{"formula": "KNa₂Ni₃O₆", "sg": "C2/m", "xc": "r2SCAN+U", "formation energy [eV per atom]": -1.28}
{"formula": "Cu₅S₇Sn₂", "sg": "C2", "xc": "PBE", "formation energy [eV per atom]": -0.35}
{"formula": "CoH", "sg": "P6₃/mmc", "xc": "PBE", "formation energy [eV per atom]": 0.05}
{"formula": "FeKMnP₂", "sg": "P4₂/mmc", "xc": "r2SCAN+rVV10", "formation energy [eV per atom]": -0.58}